| Compound | Symmetry | System | Theory | Remark | Result |
|---|---|---|---|---|---|
| alpha-quartz germanium dioxide | P3121 | point defect V_{O}, charge +1, spin 1/2, about C1 symmetry, nucleus: Ge with 4 O at 1.74 to 1.75 Å, 3.18 Å from the atom with the most spin | DD-PBE0 on HSE06 geometries | this charge is never the stable one | ⁷³Ge quadrupolar coupling constant 9.13 MHz; ∫(ρ↑ − ρ↓) dV over the atom's Voronoi cell 0.012 electrons |
| gas-phase reaction TiCp2Cl2 + H2 → TiCp2HCl + HCl | - | - | PBE0-D3(BJ) | - | transition-state imaginary wavenumber (magnitude) 285 cm⁻¹; H···H separation in the TS geometry for the bond undergoing cleavage 0.857 Å; R_TS(Ti-Cl) for bond breaking 3.244 Å; d_TS(Cl-H), forming bond 1.814 Å; d_TS(Ti-H), forming bond 1.868 Å |
| N dopant at the O site of amorphous Ga-Zn-O with cation ratio Ga:Zn = 1:5 | - | at an O site originally bonded to Zn at 1.85 Å, Zn at 1.94 Å, Zn at 2.02 Å, Zn at 2.44 Å, Fermi level at the conduction band minimum, against ½N2 and ½O2 | r2SCAN | a learned potential made the glass; not checked against measurements, and a related check on crystals missed; one site in one model | charged-state formation energy (q = +1) 4.83 eV |
| free pair of neutral vanadium and rubidium atoms | - | lowest electronic state found, relative to the separate atoms | scalar-relativistic LDA | not checked against measurements | interaction energy at a separation of 2 Å 1.123 eV; interaction energy at a separation of 2.2 Å 0.205 eV; interaction energy at a separation of 2.4 Å -0.326 eV; interaction energy at a separation of 2.6 Å -0.726 eV; interaction energy at a separation of 2.8 Å -0.951 eV |
| amorphous In-Ga-Zn oxide (In:Ga:Zn = 1:3:6) | - | O atom (bonded to 1 Ga and 2 Zn; 2.99 Å from the defect) at an O vacancy (charge 0; the missing O was bonded to 1 Ga and 3 Zn; nearest metals Ga at 1.6 Å, Zn at 1.6 Å, Zn at 1.9 Å, Zn at 2.5 Å and Zn at 3.3 Å) | LAK on r2SCAN geometries | such values missed their lab check; a learned potential made the glass | ¹⁷O C_Q 5.28 MHz |
| a-Al2O3 with an areal fluorine density of 7.2×10¹⁴ cm⁻² | - | ligand transfer F* + Si(CH3)4 → CH3* + SiF(CH3)3, which hands CH3 to a top Al atom (originally bonded to 2 O and 2 F), 1.11 nm² cell | r2SCAN+rVV10 | one patch of a glass that a learned potential made; the product has a lower form; the surface is metastable, as it has a lower form | zero-point energy correction to the reaction energy, from separated reactants to separated products -0.01 eV |
| aqueous cleavage of the Ge-Ge bond of GeH3-GeH3 (a cluster model of germanium) by F⁻ | - | 3 further explicit waters, etchant at 1 mol/L, direct path with no adduct | ωB97M-V/SMD//B3LYP-D4 | this method missed its lab check; no saddle was found, so a constrained structure stands in for it | ΔG‡ of the first step (concerted Ge–F formation and Ge–Ge cleavage) measured from the separated reactants at 25 °C 134.3 kJ/mol; free energy of the second transition state (formation of the Ge–O bond) relative to the isolated reactants at 25 °C 136.6 kJ/mol |
| Pca2_1 Hf0.5Zr0.5O2:(Al,Ga) with 3.12% Al and 3.12% Ga on the cation sublattice and 1.56% charge-compensating V_O on the O sublattice | - | stress-free, one quasi-random Hf15Zr15AlGaO63 cell, lowest unconstrained path found for polarization reversal in 32 formula units | HSE06 on r2SCAN+rVV10 geometries | - | calculated bandgap (at the transition state) 5.13 eV |
| amorphous HfO2 with 6.7 F per nm² | - | ligand transfer F* + SiHCl(CH3)2 → Cl* + SiHF(CH3)2, which hands Cl to a top Hf atom (originally bonded to 5 F and 1 O), 1.19 nm² cell | rev-vdW-DF2//r2SCAN+rVV10 | r2SCAN+rVV10 missed its lab check on barriers; a higher saddle may lie on the way; one patch of a glass that a learned potential made; the barrier may be largely the molecule's release from another site; the surface is metastable, as it has a lower form | reaction barrier with respect to the adsorbed reactant 1.02 eV; transition-state energy vs. reactants at infinite separation 0.17 eV; E_a,rev (from the adsorbed products) 0.70 eV; highest overall barrier between any state and a later state, with the desorption step counted 1.02 eV |
| 4-layer MoS2 with AbA BaB AbA BaB stacking | - | sites lettered from the bottom, anions in capitals | HSE06 on r2SCAN+rVV10 geometries | not checked against measurements | average electrostatic potential at the atoms of layer 2 relative to those of layer 1 (layers numbered from the bottom) 6.4 mV; average electrostatic potential at the atoms of layer 3 relative to those of layer 2 (layers numbered from the bottom) 0.0 mV; average electrostatic potential at the atoms of layer 4 relative to those of layer 3 (layers numbered from the bottom) -6.4 mV |
| Ru(0001), with a quarter layer of O in hcp hollows (2×2) | - | C atom (bonded to 2 H and 2 C; one of 2 alike) of intact adsorbed Ru(EtCp)2, coverage 0.99 per nm² | RPBE ΔSCF on r2SCAN+rVV10 geometries | not checked against measurements | core-level C 1s binding-energy shift (relative to C bonded to 2 H and 2 C in gaseous Ru(EtCp)2, after adding the adsorbate-free surface's work function) -0.39 eV |
| gas-phase proton-transfer reaction TaF5 + HI → TaF4I + HF | - | - | PBE0-D3(BJ)//ωB97X-D3(BJ) | the same calculation in ωB97M-V missed its lab check on transition metals' reaction enthalpies | ΔH of reaction at 298 K 41.7 kJ/mol |